Relaxed structures from a DFT study of these cases, among others:
- the reaction 1/2 O2(g) → O(surface) on Si0.5Ge0.5(100)-(2×1), with one H on each dimer atom, after adsorbing 0.8 O per nm²
- the reaction O(g) → O(surface) on Si0.5Ge0.5(100)-(2×1), with one H on each dimer atom, after adsorbing 0.8 O per nm²
- the reaction H2O(g) → O(surface) + H2(g) on Si0.5Ge0.5(100)-(2×1), with one H on each dimer atom, after adsorbing 0.8 O per nm²
- the removal of one surface atom as SiH(g) on Si0.5Ge0.5(100)-(2×1), with one H on each dimer atom, after adsorbing 0.8 O per nm²
- the removal of one surface atom as SiO(g) on Si0.5Ge0.5(100)-(2×1), with one H on each dimer atom, after adsorbing 0.8 O per nm²
- the removal of one surface atom as GeO(g) on Si0.5Ge0.5(100)-(2×1), with one H on each dimer atom, after adsorbing 0.8 O per nm²
- the reaction 1/2 O2(g) → O(surface) on Si0.5Ge0.5(100)-(2×1), with one H on each dimer atom, after adsorbing 1.6 O per nm²
- the reaction O(g) → O(surface) on Si0.5Ge0.5(100)-(2×1), with one H on each dimer atom, after adsorbing 1.6 O per nm²

They can include metastable forms and reference structures, such as a clean host or a free molecule. Learned potentials proposed many of the starting structures, and made any amorphous part.

The surface at one coverage (Ge28H24OSi28), relaxed in r2SCAN+rVV10 with the first 32 atoms held:
81
Lattice="11.0667 0 0 0 11.0667 0 0 0 30" pbc="T T F"
H 3.598 0.842 2.015
H 9.121 0.841 2.006
H 4.704 1.916 2.021
H 10.257 1.954 2.036
H 0.807 3.582 2.037
H 6.372 3.599 2.017
H 1.93 4.685 2.029
H 7.483 4.721 2.046
H 9.133 6.326 2.044
H 3.584 6.371 2
H 4.724 7.489 2.036
H 10.237 7.505 2.044
H 0.831 9.102 2.049
H 6.342 9.119 2.042
H 1.928 10.234 2.017
H 7.467 10.225 2.018
Ge 2.767 0 2.959
Ge 8.3 0 2.959
Si 0 2.767 2.959
Ge 5.533 2.767 2.959
Ge 2.767 5.533 2.959
Si 8.3 5.533 2.959
Si 0 8.3 2.959
Si 5.533 8.3 2.959
Si 1.383 1.383 4.343
Ge 6.917 1.383 4.343
Si 4.15 4.15 4.343
Ge 9.683 4.15 4.343
Si 1.383 6.917 4.343
Si 6.917 6.917 4.343
Ge 4.15 9.683 4.343
Ge 9.683 9.683 4.343
Si 2.722 2.811 5.677
Si 0.047 5.521 5.714
Ge 5.53 5.535 5.719
Ge 2.744 8.282 5.745
Si 8.267 8.299 5.686
Si 5.546 11.048 5.7
Ge 0.001 0.044 5.761
Ge 8.343 2.73 5.784
Ge 4.125 1.386 6.972
Si 6.944 4.16 7.037
Ge 9.681 6.928 7.014
Si 1.362 4.128 7.146
Si 1.399 9.713 7.069
Ge 6.892 9.655 7.136
Si 9.718 1.382 7.238
Ge 4.146 6.915 7.218
Ge 5.537 2.788 8.343
Si 8.292 5.526 8.338
Ge 11.048 8.384 8.42
Si 2.801 11.052 8.351
Si 0.044 2.748 8.594
Ge 2.705 5.511 8.634
Si 5.544 8.291 8.615
Ge 8.298 11.047 8.605
Si 1.538 1.312 9.814
Ge 9.643 4.236 9.848
Si 6.944 6.771 9.8
Si 4.128 9.771 9.823
Ge 6.833 1.454 9.902
Ge 4.23 4.085 9.925
Si 9.588 9.531 9.933
Ge 1.278 7.03 9.97
Si 5.032 0.459 11.097
Ge 3.321 2.196 11.133
Ge 7.784 3.32 11.148
Si 6.053 5.048 11.102
Si 10.501 6.055 11.145
Ge 8.689 7.684 11.112
O 10.355 10.344 11.147
Ge 2.379 8.866 11.175
Si 0.859 10.772 11.379
H 5.395 0.045 12.484
H 5.714 5.49 12.486
H 10.827 5.649 12.543
H 8.26 8.101 12.525
H 2.867 2.532 12.561
H 8.187 2.958 12.587
H 2.904 8.421 12.551
H 0.956 0.238 12.765

The surface at one coverage (Ge28H24O2Si28), relaxed in r2SCAN+rVV10 with the first 32 atoms held:
82
Lattice="11.0667 0 0 0 11.0667 0 0 0 30" pbc="T T F"
H 3.598 0.842 2.015
H 9.121 0.841 2.006
H 4.704 1.916 2.021
H 10.257 1.954 2.036
H 0.807 3.582 2.037
H 6.372 3.599 2.017
H 1.93 4.685 2.029
H 7.483 4.721 2.046
H 9.133 6.326 2.044
H 3.584 6.371 2
H 4.724 7.489 2.036
H 10.237 7.505 2.044
H 0.831 9.102 2.049
H 6.342 9.119 2.042
H 1.928 10.234 2.017
H 7.467 10.225 2.018
Ge 2.767 0 2.959
Ge 8.3 0 2.959
Si 0 2.767 2.959
Ge 5.533 2.767 2.959
Ge 2.767 5.533 2.959
Si 8.3 5.533 2.959
Si 0 8.3 2.959
Si 5.533 8.3 2.959
Si 1.383 1.383 4.343
Ge 6.917 1.383 4.343
Si 4.15 4.15 4.343
Ge 9.683 4.15 4.343
Si 1.383 6.917 4.343
Si 6.917 6.917 4.343
Ge 4.15 9.683 4.343
Ge 9.683 9.683 4.343
Si 5.54 0.003 5.684
Si 2.719 2.82 5.67
Si 0.042 5.517 5.732
Ge 5.556 5.52 5.727
Ge 2.754 8.274 5.732
Si 8.265 8.279 5.69
Ge 11.052 0.048 5.751
Ge 8.332 2.746 5.809
Ge 4.116 1.403 6.965
Si 1.377 9.694 7.029
Si 6.943 4.166 7.118
Ge 9.631 6.869 7.057
Ge 6.899 9.684 7.087
Si 9.715 1.383 7.248
Si 1.387 4.133 7.163
Ge 4.18 6.916 7.193
Si 2.675 0.073 8.295
Ge 5.569 2.722 8.378
Ge 0.028 8.281 8.364
Si 8.273 5.503 8.509
Si 5.379 8.515 8.511
Si 0.027 2.774 8.598
Ge 2.825 5.47 8.633
Ge 8.36 10.958 8.608
O 6.243 7.866 9.739
Si 3.947 9.876 9.739
Si 1.436 1.323 9.825
Ge 6.846 1.298 9.89
Ge 9.654 4.181 9.95
Ge 1.368 6.952 9.908
Si 9.866 9.582 9.916
Ge 4.3 4.008 9.986
Si 7.342 6.809 10.267
Si 4.966 0.416 11.076
Ge 3.253 2.149 11.135
Ge 2.259 8.89 11.099
Si 0.53 10.623 11.064
Ge 7.902 2.999 11.237
Si 10.716 5.963 11.204
Ge 9.165 7.806 11.337
O 6.604 6 11.483
Si 6.019 4.475 11.601
H 5.3 10.991 12.444
H 2.747 8.583 12.522
H 0.155 11.018 12.454
H 8.448 2.447 12.564
H 2.839 2.506 12.571
H 0.11 5.517 12.551
H 8.821 8.216 12.771
H 5.456 4.306 12.968

The surface at one coverage (Ge28H24O4Si28), relaxed in r2SCAN+rVV10 with the first 32 atoms held:
84
Lattice="11.0667 0 0 0 11.0667 0 0 0 30" pbc="T T F"
H 3.598 0.842 2.015
H 9.121 0.841 2.006
H 4.704 1.916 2.021
H 10.257 1.954 2.036
H 0.807 3.582 2.037
H 6.372 3.599 2.017
H 1.93 4.685 2.029
H 7.483 4.721 2.046
H 9.133 6.326 2.044
H 3.584 6.371 2
H 4.724 7.489 2.036
H 10.237 7.505 2.044
H 0.831 9.102 2.049
H 6.342 9.119 2.042
H 1.928 10.234 2.017
H 7.467 10.225 2.018
Ge 2.767 0 2.959
Ge 8.3 0 2.959
Si 0 2.767 2.959
Ge 5.533 2.767 2.959
Ge 2.767 5.533 2.959
Si 8.3 5.533 2.959
Si 0 8.3 2.959
Si 5.533 8.3 2.959
Si 1.383 1.383 4.343
Ge 6.917 1.383 4.343
Si 4.15 4.15 4.343
Ge 9.683 4.15 4.343
Si 1.383 6.917 4.343
Si 6.917 6.917 4.343
Ge 4.15 9.683 4.343
Ge 9.683 9.683 4.343
Si 2.715 2.799 5.695
Si 0.041 5.518 5.704
Ge 5.52 5.533 5.705
Ge 2.774 8.248 5.722
Si 8.258 8.318 5.674
Si 5.526 11.059 5.719
Ge 0.02 0.047 5.773
Ge 8.367 2.727 5.797
Ge 4.081 1.359 7.036
Si 6.922 4.154 7.008
Ge 9.665 6.931 6.973
Si 1.42 9.656 7.024
Si 1.348 4.133 7.149
Ge 6.901 9.68 7.143
Ge 4.156 6.903 7.234
Si 9.778 1.409 7.278
Ge 5.562 2.762 8.336
Si 8.152 5.653 8.264
Ge 0.012 8.327 8.37
Si 2.828 10.892 8.388
Ge 2.708 5.476 8.634
Si 5.54 8.318 8.619
Ge 8.356 11.06 8.588
Si 10.949 2.988 8.658
O 1.748 0.53 9.419
Ge 9.452 4.426 9.746
Si 6.914 6.855 9.811
Si 9.653 9.507 9.847
Ge 6.904 1.458 9.889
Ge 4.298 4.101 9.897
Si 4.165 9.73 9.896
Ge 1.278 6.981 9.957
O 0.568 2.595 10.129
Si 1.646 1.53 10.701
O 10.529 10.268 11.001
Si 5.174 0.421 11.123
Ge 7.757 3.385 11.127
Si 6.045 5.119 11.085
Si 10.445 6.088 11.114
Ge 8.682 7.756 11.083
Ge 2.46 8.692 11.25
Ge 3.696 2.318 11.394
O 1.176 0.714 12.038
Si 0.728 10.209 12.017
H 8.249 3.065 12.546
H 5.649 5.538 12.461
H 10.738 5.602 12.492
H 3.112 8.037 12.481
H 8.264 8.236 12.479
H 5.614 11.015 12.468
H 3.628 2.767 12.855
H 0.291 9.822 13.377

The surface at one coverage (Ge28H24O8Si28), relaxed in r2SCAN+rVV10 with the first 32 atoms held:
88
Lattice="11.0667 0 0 0 11.0667 0 0 0 30" pbc="T T F"
H 3.598 0.842 2.015
H 9.121 0.841 2.006
H 4.704 1.916 2.021
H 10.257 1.954 2.036
H 0.807 3.582 2.037
H 6.372 3.599 2.017
H 1.93 4.685 2.029
H 7.483 4.721 2.046
H 9.133 6.326 2.044
H 3.584 6.371 2
H 4.724 7.489 2.036
H 10.237 7.505 2.044
H 0.831 9.102 2.049
H 6.342 9.119 2.042
H 1.928 10.234 2.017
H 7.467 10.225 2.018
Ge 2.767 0 2.959
Ge 8.3 0 2.959
Si 0 2.767 2.959
Ge 5.533 2.767 2.959
Ge 2.767 5.533 2.959
Si 8.3 5.533 2.959
Si 0 8.3 2.959
Si 5.533 8.3 2.959
Si 1.383 1.383 4.343
Ge 6.917 1.383 4.343
Si 4.15 4.15 4.343
Ge 9.683 4.15 4.343
Si 1.383 6.917 4.343
Si 6.917 6.917 4.343
Ge 4.15 9.683 4.343
Ge 9.683 9.683 4.343
Si 2.781 2.767 5.634
Si 0.039 5.547 5.677
Ge 5.528 5.528 5.716
Si 8.251 8.301 5.681
Si 5.503 11.058 5.719
Ge 0.011 0.039 5.789
Ge 8.361 2.722 5.831
Ge 2.745 8.29 5.756
Si 1.521 4.223 6.962
Ge 9.666 6.93 7.003
Ge 4.074 1.344 7.078
Si 6.914 4.151 7.056
Ge 6.751 9.556 7.102
Si 1.408 9.706 7.123
Ge 4.129 6.895 7.214
Si 9.526 1.128 7.269
O 0.713 3.204 7.947
Si 8.201 5.613 8.327
Ge 5.51 2.783 8.383
Ge 11.024 8.367 8.422
Si 2.818 10.948 8.54
Ge 2.709 5.472 8.57
Si 5.485 8.235 8.619
Ge 8.1 10.87 8.58
O 10.177 1.556 8.738
Si 10.904 2.899 9.265
O 1.939 0.709 9.657
Si 6.953 6.877 9.827
Ge 6.881 1.49 9.89
Ge 4.235 4.132 9.934
Ge 1.149 6.831 9.871
Si 9.616 9.59 9.908
Ge 9.399 4.468 9.971
Si 4.063 9.54 9.954
O 0.68 2.685 10.634
O 10.502 10.5 10.943
Si 1.775 1.554 11.043
Si 5.989 5.185 11.094
Ge 7.65 3.418 11.204
Si 10.388 6.15 11.248
Ge 8.669 7.84 11.166
Ge 2.573 8.168 11.226
O 4.752 10.376 11.199
Si 5.422 0.766 11.564
Ge 3.777 2.507 11.676
O 1.376 9.08 12.225
O 1.238 0.661 12.28
H 3.365 7.395 12.292
Si 0.386 10.341 12.267
H 5.574 5.629 12.455
H 8.165 8.272 12.548
H 8.057 3.044 12.636
H 10.787 5.73 12.619
H 6.103 0.613 12.875
H 3.688 3.204 13.034
H 10.628 10.25 13.478

The surface at one coverage (Ge28H24O8Si28), relaxed in r2SCAN+rVV10 with the first 32 atoms held:
88
Lattice="11.0667 0 0 0 11.0667 0 0 0 30" pbc="T T F"
H 3.598 0.842 2.015
H 9.121 0.841 2.006
H 4.704 1.916 2.021
H 10.257 1.954 2.036
H 0.807 3.582 2.037
H 6.372 3.599 2.017
H 1.93 4.685 2.029
H 7.483 4.721 2.046
H 9.133 6.326 2.044
H 3.584 6.371 2
H 4.724 7.489 2.036
H 10.237 7.505 2.044
H 0.831 9.102 2.049
H 6.342 9.119 2.042
H 1.928 10.234 2.017
H 7.467 10.225 2.018
Ge 2.767 0 2.959
Ge 8.3 0 2.959
Si 0 2.767 2.959
Ge 5.533 2.767 2.959
Ge 2.767 5.533 2.959
Si 8.3 5.533 2.959
Si 0 8.3 2.959
Si 5.533 8.3 2.959
Si 1.383 1.383 4.343
Ge 6.917 1.383 4.343
Si 4.15 4.15 4.343
Ge 9.683 4.15 4.343
Si 1.383 6.917 4.343
Si 6.917 6.917 4.343
Ge 4.15 9.683 4.343
Ge 9.683 9.683 4.343
Si 2.76 2.762 5.686
Si 0.05 5.527 5.693
Ge 5.528 5.53 5.711
Ge 2.681 8.338 5.711
Si 8.272 8.292 5.675
Ge -0.001 0.038 5.768
Si 5.539 0.024 5.76
Ge 8.358 2.709 5.797
Si 6.894 4.092 7.043
Si 1.44 4.162 7.048
Ge 9.632 6.864 7.006
Ge 4.13 7.013 7.082
Si 1.291 9.657 7.133
Ge 6.979 9.707 7.123
Ge 4.099 1.388 7.164
Si 9.81 1.419 7.263
Si 8.266 5.421 8.316
Si 0.16 2.88 8.545
Ge 2.78 5.558 8.482
Si 5.606 8.281 8.47
Ge 10.907 8.296 8.476
Si 2.788 10.845 8.453
Ge 8.369 0.052 8.62
Ge 5.52 2.883 8.594
Ge 6.595 6.454 9.633
O 1.242 2.353 9.698
Ge 9.627 4.111 9.769
Ge 1.193 6.834 9.831
Si 4.201 9.555 9.826
Ge 4.67 4.878 9.943
Ge 6.825 1.379 9.975
Si 9.543 9.557 9.999
Si 2.17 1.124 10.23
O 3.681 1.547 10.754
O 8.279 8.832 10.758
Si 4.899 0.421 11.015
Ge 2.824 8.035 11.125
Si 10.627 5.702 11.181
O 10.569 9.981 11.18
Ge 8.258 2.799 11.286
Si 7.927 7.359 11.368
O 1.484 0.496 11.555
O 9.369 6.659 11.671
H 7.437 3.788 12.131
Ge 4.069 6.05 12.088
H 9.164 2.01 12.237
Si 0.775 10.237 12.171
O 1.816 9.005 12.296
H 0.174 5.133 12.409
H 5.048 0.226 12.481
O 7.096 7.504 12.756
H 3.033 5.31 12.957
Si 5.9 6.662 13.518
H 0.269 10.536 13.513
H 6.474 5.446 14.146
H 5.345 7.546 14.57

The surface at one coverage (Ge28H24O16Si28), relaxed in r2SCAN+rVV10 with the first 32 atoms held:
96
Lattice="11.0667 0 0 0 11.0667 0 0 0 30" pbc="T T F"
H 3.598 0.842 2.015
H 9.121 0.841 2.006
H 4.704 1.916 2.021
H 10.257 1.954 2.036
H 0.807 3.582 2.037
H 6.372 3.599 2.017
H 1.93 4.685 2.029
H 7.483 4.721 2.046
H 9.133 6.326 2.044
H 3.584 6.371 2
H 4.724 7.489 2.036
H 10.237 7.505 2.044
H 0.831 9.102 2.049
H 6.342 9.119 2.042
H 1.928 10.234 2.017
H 7.467 10.225 2.018
Ge 2.767 0 2.959
Ge 8.3 0 2.959
Si 0 2.767 2.959
Ge 5.533 2.767 2.959
Ge 2.767 5.533 2.959
Si 8.3 5.533 2.959
Si 0 8.3 2.959
Si 5.533 8.3 2.959
Si 1.383 1.383 4.343
Ge 6.917 1.383 4.343
Si 4.15 4.15 4.343
Ge 9.683 4.15 4.343
Si 1.383 6.917 4.343
Si 6.917 6.917 4.343
Ge 4.15 9.683 4.343
Ge 9.683 9.683 4.343
Ge 11.061 0.009 5.722
Si 2.755 2.779 5.711
Si 0.052 5.533 5.732
Ge 5.541 5.519 5.706
Ge 2.708 8.318 5.679
Si 8.271 8.299 5.674
Si 5.525 0.028 5.764
Ge 8.359 2.724 5.811
Ge 9.627 6.899 7.036
Si 6.921 4.133 7.073
Si 1.504 4.224 7.114
Ge 4.16 7.016 7.057
Si 1.337 9.653 7.059
Ge 6.951 9.694 7.117
Si 9.695 1.256 7.205
Ge 4.108 1.416 7.182
O 10.867 1.752 8.263
Si 8.283 5.457 8.389
Si 5.67 8.197 8.438
Ge 10.917 8.389 8.441
Si 2.86 10.787 8.394
Ge 2.804 5.666 8.517
Ge 8.235 0.066 8.638
Ge 5.516 2.949 8.602
Si 0.427 3.124 8.893
O 1.946 0.35 9.607
Si 4.186 9.374 9.719
Ge 6.647 6.49 9.766
Ge 1.095 6.889 9.836
Ge 9.66 4.215 9.867
Ge 6.814 1.52 10.034
Ge 4.674 4.927 9.974
Si 9.616 9.712 9.961
O 1.482 2.81 10.137
Si 2.138 1.455 10.765
O 8.426 8.919 10.751
O 4.82 10.276 10.938
O 3.715 1.658 11.115
Ge 2.716 8.082 11.08
O 10.667 10.27 11.062
Ge 8.343 2.832 11.326
Si 10.582 5.811 11.279
Si 5.053 0.737 11.415
Si 7.973 7.536 11.472
O 9.357 6.758 11.842
O 1.345 0.871 12.046
Ge 3.777 5.987 12.063
H 9.263 1.94 12.169
O 1.916 9.301 12.172
Si 0.747 10.415 12.221
H 7.575 3.758 12.28
H 0.209 5.258 12.47
O 7.201 7.904 12.837
H 2.787 5.145 12.889
O 5.378 0.727 13
O 5.097 6.32 13.233
H 5.425 10.897 13.374
O 5.05 9 13.733
O 0.076 10.275 13.689
Si 5.91 7.604 13.772
H 10.429 10.873 13.913
H 4.21 9.014 14.202
O 6.357 7.351 15.309
H 6.563 6.453 15.571

The surface at one coverage (Ge28H24O16Si28), relaxed in r2SCAN+rVV10 with the first 32 atoms held:
96
Lattice="11.0667 0 0 0 11.0667 0 0 0 30" pbc="T T F"
H 3.598 0.842 2.015
H 9.121 0.841 2.006
H 4.704 1.916 2.021
H 10.257 1.954 2.036
H 0.807 3.582 2.037
H 6.372 3.599 2.017
H 1.93 4.685 2.029
H 7.483 4.721 2.046
H 9.133 6.326 2.044
H 3.584 6.371 2
H 4.724 7.489 2.036
H 10.237 7.505 2.044
H 0.831 9.102 2.049
H 6.342 9.119 2.042
H 1.928 10.234 2.017
H 7.467 10.225 2.018
Ge 2.767 0 2.959
Ge 8.3 0 2.959
Si 0 2.767 2.959
Ge 5.533 2.767 2.959
Ge 2.767 5.533 2.959
Si 8.3 5.533 2.959
Si 0 8.3 2.959
Si 5.533 8.3 2.959
Si 1.383 1.383 4.343
Ge 6.917 1.383 4.343
Si 4.15 4.15 4.343
Ge 9.683 4.15 4.343
Si 1.383 6.917 4.343
Si 6.917 6.917 4.343
Ge 4.15 9.683 4.343
Ge 9.683 9.683 4.343
Si 5.5 0.065 5.709
Si 2.724 2.804 5.747
Ge 5.564 5.492 5.698
Ge 2.699 8.289 5.695
Si 8.286 8.294 5.683
Ge 0.023 11.049 5.743
Ge 8.385 2.701 5.778
Si 0.061 5.551 5.752
Si 6.986 4.114 7.025
Ge 6.874 9.694 7.02
Ge 4.125 6.918 7.061
Ge 9.708 6.973 7.078
Si 1.377 9.648 7.121
Si 9.648 1.2 7.182
Ge 4.114 1.428 7.16
Si 1.458 4.255 7.209
O 10.76 1.741 8.268
Si 8.266 5.555 8.308
Si 5.329 8.496 8.31
Si 3.047 10.689 8.383
Ge 5.557 2.934 8.502
Ge 11.001 8.425 8.6
Ge 8.138 11.051 8.564
Ge 2.82 5.658 8.689
O 4.196 9.588 8.846
Si 0.31 3.095 8.922
Ge 6.455 6.662 9.471
O 2.288 0.121 9.737
Ge 9.534 4.326 9.945
Ge 4.82 4.842 9.906
Ge 6.773 1.451 9.976
O 1.462 2.645 10.022
Si 9.583 9.836 9.971
Ge 1.293 7.016 10.05
Si 2.205 1.391 10.744
O 10.459 10.95 10.776
O 7.333 6.766 11.046
O 8.728 9.016 11.097
O 3.734 1.748 11.172
Ge 7.928 3.109 11.336
Si 10.77 5.765 11.328
Si 5.063 0.83 11.533
O 4.675 10.314 11.577
Si 8.407 7.627 11.87
O 1.395 0.918 12.058
Ge 5.872 4.324 12.122
O 9.796 6.832 12.113
Ge 2.045 8.232 12.056
Si 0.202 10.884 12.201
H 0.416 4.959 12.354
O 0.718 9.388 12.449
H 8.608 2.497 12.57
Si 4.114 9.22 12.645
O 5.115 7.951 12.725
H 5.512 1.208 12.894
H 5.032 3.377 12.987
H 1.829 7.167 13.155
O 6.174 5.606 13.338
O 7.698 7.879 13.309
O 10.337 0.308 13.431
Si 6.242 7.185 13.635
H 9.86 10.698 13.915
H 3.982 9.88 13.972
H 5.972 7.418 15.059

The surface at one coverage (Ge28H24O24Si28), relaxed in r2SCAN+rVV10 with the first 32 atoms held:
104
Lattice="11.0667 0 0 0 11.0667 0 0 0 30" pbc="T T F"
H 3.598 0.842 2.015
H 9.121 0.841 2.006
H 4.704 1.916 2.021
H 10.257 1.954 2.036
H 0.807 3.582 2.037
H 6.372 3.599 2.017
H 1.93 4.685 2.029
H 7.483 4.721 2.046
H 9.133 6.326 2.044
H 3.584 6.371 2
H 4.724 7.489 2.036
H 10.237 7.505 2.044
H 0.831 9.102 2.049
H 6.342 9.119 2.042
H 1.928 10.234 2.017
H 7.467 10.225 2.018
Ge 2.767 0 2.959
Ge 8.3 0 2.959
Si 0 2.767 2.959
Ge 5.533 2.767 2.959
Ge 2.767 5.533 2.959
Si 8.3 5.533 2.959
Si 0 8.3 2.959
Si 5.533 8.3 2.959
Si 1.383 1.383 4.343
Ge 6.917 1.383 4.343
Si 4.15 4.15 4.343
Ge 9.683 4.15 4.343
Si 1.383 6.917 4.343
Si 6.917 6.917 4.343
Ge 4.15 9.683 4.343
Ge 9.683 9.683 4.343
Ge 11.039 0.016 5.696
Si 2.818 2.719 5.716
Si 0.07 5.562 5.679
Si 8.268 8.322 5.677
Si 5.579 11.037 5.698
Ge 8.241 2.789 5.807
Ge 5.487 5.563 5.757
Ge 2.733 8.298 5.788
Si 1.558 4.26 6.984
Ge 9.775 7.069 6.98
Ge 4.177 1.205 7.125
Si 9.548 1.239 7.055
Si 1.259 9.666 7.076
Ge 6.939 9.695 7.124
Si 6.674 4.046 7.152
Ge 4.15 6.97 7.309
O 10.515 1.977 8.142
O 7.451 4.917 8.313
Si 2.581 11.003 8.377
Si 0.092 3.394 8.502
Si 8.872 5.629 8.524
Ge 5.454 2.648 8.639
Ge 0.069 8.277 8.618
Si 5.718 8.297 8.558
Ge 8.344 11.058 8.63
O 9.942 4.44 8.697
Ge 2.684 5.565 8.673
O 1.931 1.248 9.077
O 6.809 7.294 9.24
O 2.873 9.934 9.584
O 5.27 9.147 9.87
Ge 7.35 1.823 10.006
O 0.662 3.228 10.026
Ge 3.819 3.815 10.03
Si 9.989 9.916 9.973
O 8.871 6.275 10.094
Si 1.988 2.304 10.303
Ge 1.331 6.884 10.279
Si 7.428 6.905 10.678
Si 4.002 9.674 10.713
O 0.055 10.884 10.703
Ge 10.427 5.352 11.188
O 4.326 0.029 11.375
O 6.639 5.717 11.394
O 6.722 1.058 11.512
Ge 8.863 3.298 11.513
O 1.718 1.572 11.723
O 7.647 8.076 11.725
O 3.557 8.548 11.787
Ge 8.849 9.367 11.987
Si 0.761 0.301 12.104
H 9.644 2.178 12.22
Si 5.355 0.836 12.341
Ge 4.09 3.81 12.462
O 7.68 3.767 12.798
O 10.124 6.152 12.762
O 1.68 10.267 12.812
H 8.118 10.454 12.751
O 4.648 2.176 12.86
Si 6.763 5.095 12.923
H 10.804 0.714 13.066
H 2.758 4.016 13.183
Ge 2.505 8.784 13.191
O 10.045 8.775 13.166
O 5.242 4.793 13.376
O 1.321 7.507 13.36
Si 10.766 7.395 13.6
O 5.621 10.911 13.608
H 7.334 6.068 13.862
H 5.96 0.243 14.411
H 3.331 8.896 14.445
H 10.538 7.137 15.029

The surface at one coverage (Ge28H24O24Si28), relaxed in r2SCAN+rVV10 with the first 32 atoms held:
104
Lattice="11.0667 0 0 0 11.0667 0 0 0 30" pbc="T T F"
H 3.598 0.842 2.015
H 9.121 0.841 2.006
H 4.704 1.916 2.021
H 10.257 1.954 2.036
H 0.807 3.582 2.037
H 6.372 3.599 2.017
H 1.93 4.685 2.029
H 7.483 4.721 2.046
H 9.133 6.326 2.044
H 3.584 6.371 2
H 4.724 7.489 2.036
H 10.237 7.505 2.044
H 0.831 9.102 2.049
H 6.342 9.119 2.042
H 1.928 10.234 2.017
H 7.467 10.225 2.018
Ge 2.767 0 2.959
Ge 8.3 0 2.959
Si 0 2.767 2.959
Ge 5.533 2.767 2.959
Ge 2.767 5.533 2.959
Si 8.3 5.533 2.959
Si 0 8.3 2.959
Si 5.533 8.3 2.959
Si 1.383 1.383 4.343
Ge 6.917 1.383 4.343
Si 4.15 4.15 4.343
Ge 9.683 4.15 4.343
Si 1.383 6.917 4.343
Si 6.917 6.917 4.343
Ge 4.15 9.683 4.343
Ge 9.683 9.683 4.343
Si 8.295 8.28 5.609
Ge 11.02 0.058 5.716
Si 2.785 2.736 5.749
Si 0.068 5.508 5.721
Ge 2.702 8.341 5.702
Si 5.537 11.058 5.724
Ge 8.332 2.72 5.822
Ge 5.548 5.551 5.765
Ge 9.616 6.898 6.975
Ge 6.895 9.558 6.989
Si 1.279 9.7 7.02
Si 6.893 4.074 7.137
Si 1.569 4.277 7.13
Ge 4.158 7.093 7.136
Si 9.508 1.125 7.216
Ge 4.193 1.33 7.198
O 0.691 3.602 8.396
Si 8.263 5.496 8.389
Ge 10.947 8.359 8.386
Si 2.574 11.049 8.382
Ge 2.915 5.637 8.53
Si 5.742 8.205 8.493
O 10.312 1.591 8.573
Ge 8.082 10.901 8.567
Ge 5.452 2.904 8.687
O 1.813 1.255 9.054
Si 0.553 2.212 9.226
O 5.37 9.435 9.541
O 2.875 10.027 9.634
H 8.355 2.744 9.741
Ge 1.135 6.796 9.748
Ge 10.262 5.269 9.765
Ge 6.546 6.375 9.828
Ge 7.203 1.716 9.87
Si 9.535 9.547 9.878
Ge 4.569 4.766 10.172
Si 4.186 9.832 10.56
O 0.391 2.514 10.8
O 8.726 8.483 10.822
O 10.502 10.421 10.856
O 4.524 0.174 11.264
O 9.791 4.908 11.433
Si 7.6 7.586 11.59
O 4.019 8.648 11.639
O 2.778 2.099 11.906
Si 1.173 2.09 12.175
Ge 1.54 7.26 12.193
Ge 7.004 1.614 12.29
O 1.325 9.078 12.263
Si 0.16 10.187 12.31
Si 4.04 1.218 12.424
O 6.538 8.54 12.361
O 0.796 0.583 12.655
O 5.322 2.123 12.742
O 8.362 6.701 12.723
Ge 3.599 5.351 12.754
Si 9.741 5.835 12.765
H 7.229 0.238 12.912
H 7.869 2.697 12.929
O 10.966 6.86 12.931
Si 5.021 8.168 12.857
O 4.913 6.57 12.998
O 0.884 3.177 13.317
O 10.118 9.856 13.448
H 0.002 3.513 13.543
H 10.04 8.916 13.647
H 2.643 0.16 13.795
O 3.585 0.366 13.751
O 9.689 4.727 13.97
O 4.649 8.907 14.231
H 4.344 9.83 14.184
H 9.671 5.038 14.877
